Computed values

[HSE06] HgO (P3221), Pd substituting for Hg, 1 in 12 (remark: doubtful: it includes the strain energy of another functional's geometry): substitution energy = 0.87 eV
[r2SCAN] 1T-HfTe2 (P-3m1), Na substituting for Hf, 1 in 9 (remark: doubtful: it includes the strain energy of another functional's geometry): substitution energy = 2.70 eV
[SevenNet-0 (machine-learned potential)] Pb₆S₅Se (P3̄m1), Te(S) (site 2 of 3), 1/15 substitution: substitution energy = 0.43 eV
[PBEsol] AlCuSeTe (Cc), Cl(Te), 1/8 substitution (remark: doubtful): substitution energy = 0.72 eV
[r2SCAN+rVV10] chalcopyrite ZnSnP2 (I-42d), Br substituting for P, 1 in 16 (remark: doubtful: it includes the strain energy of another functional's geometry): substitution energy = 1.19 eV
[PET-OMAD-S (machine-learned potential)] 4Hb-TaSe₂ (P6₃/mmc), Bi(Ta) (site 1 of 2), 1/16 substitution (remark: doubtful: it includes the strain energy of another functional's geometry): substitution energy = 3.73 eV
[vdW-DF3-opt2] Au₂CaGe₂ (I4/mmm), As(Ge), 1/10 substitution: substitution energy = 0.06 eV
[PET-OMAD-S (machine-learned potential)] Ga₂Au₂Sr (Cmme), Hg(Ga) (5-fold site), 1/12 substitution: substitution energy = 0.55 eV
[LDA] AuPd₂Zr (I4/mmm), Ag(Pd), 1/16 substitution (remark: doubtful: it includes the strain energy of another functional's geometry): substitution energy = 1.10 eV
[SevenNet-0 (machine-learned potential)] Ga4AlAs2Sb3 (Cm), Se substituting for Sb (site 3 of 3), 1 in 9: substitution energy = -0.82 eV
[PBEsol] Al₆GaP₄As₃ (Imm2), Ge(P) (site 2 of 2), 1/8 substitution: substitution energy = 2.20 eV
[PBEsol+D3] Zn₂Sr₂P₃ (P1̄), Sn(P) (4-fold site), 1/12 substitution (remark: doubtful: it includes the strain energy of another functional's geometry): substitution energy = 2.00 eV
[HSE06] ordered Hg₀.₇₅Zn₀.₂₅S₀.₂₅Te₀.₇₅ (R3m), Li(Zn), 1/4 substitution (remark: doubtful: it includes the strain energy of another functional's geometry): substitution energy = 0.02 eV
[SCAN+rVV10] Ir₃ZrMg₂ (P2/m), Ti(Zr), 1/8 substitution (remark: doubtful: it includes the strain energy of another functional's geometry): substitution energy = -0.07 eV
[PBEsol] rock-salt AgBr, Cl(Br), 1/16 substitution: substitution energy = -0.07 eV
[mBEEF] Mg₁₅Sb (P6̄m2), Ag(Mg) (site 2 of 5), 1/45 substitution (remark: doubtful: it includes the strain energy of another functional's geometry): substitution energy = -0.61 eV
[HSE06] Al₆Fe (Cmcm), Sc(Al) (site 2 of 3), 1/24 substitution: substitution energy = -0.50 eV
[r2SCAN] stannite Cu2ZnGeSe4 (I-42m), W substituting for Cu, 1 in 8 (remark: doubtful: a missing or small moment may come from starting with too little spin, or none): substitution energy = 3.31 eV
[r2SCAN-L] TaMoN (P4/nmm), Cd substituting for Ta, 1 in 8 (remark: doubtful: it includes the strain energy of another functional's geometry): substitution energy = 3.35 eV
[BEEF-vdW] CaHBr₂ (P1̄), I(Br) (site 2 of 2), 1/16 substitution (remark: doubtful: it includes the strain energy of another functional's geometry): substitution energy = 0.69 eV
[PBEsol] ordered Sn₀.₂₅Ge₀.₇₅ (Cm), B(Ge) (site 10 of 12), 1/36 substitution: substitution energy = 1.30 eV
[r2SCAN+D3(BJ)] Ti₂CN (P1̄), Si(C) (site 1 of 2), 1/6 substitution: substitution energy = 4.49 eV
[LDA] Pt₂SrSi (P3₂12), La(Sr), 1/9 substitution (remark: doubtful: it includes the strain energy of another functional's geometry): substitution energy = -0.50 eV
[r2SCAN] PdGa5 (I4/mcm), Au substituting for Pd, 1 in 4: substitution energy = 1.29 eV
[r2SCAN] PbSi₃ (P4̄m2), Al(Pb), 1/8 substitution: substitution energy = -0.56 eV
[HSE06] HfZr3Bi4 (Pmmn), Mg substituting for Bi (site 1 of 3), 1 in 16: substitution energy = 1.05 eV
[r2SCAN+rVV10] ordered Hf₀.₆Zr₀.₄S₁.₂Se₀.₈ (P3m1), La(Zr) (next to 6 S), 1/6 substitution (remark: doubtful: it includes the strain energy of another functional's geometry): substitution energy = 0.92 eV
[r2SCAN] ScSi₂NbO₈ (I4̄), Bi(Si) (site 2 of 2), 1/4 substitution: substitution energy = 7.08 eV
[AM05] Ba2P7Br (P21/m), As substituting for P (site 5 of 5), 1 in 28 (remark: doubtful: it includes the strain energy of another functional's geometry): substitution energy = 0.23 eV
[PBEsol] Zn₂CdTe₃ (Cc), Tl(Cd), 1/6 substitution (remark: doubtful): substitution energy = 1.21 eV
[r2SCAN] HgCd₅S₃Se₃ (P3m1), Al(Cd) (site 1 of 5), 1/15 substitution (remark: doubtful): substitution energy = 0.01 eV
[r2SCAN+rVV10] In₂Zr₉Sc (P4/mmm), Pb(In), 1/4 substitution: substitution energy = 0.22 eV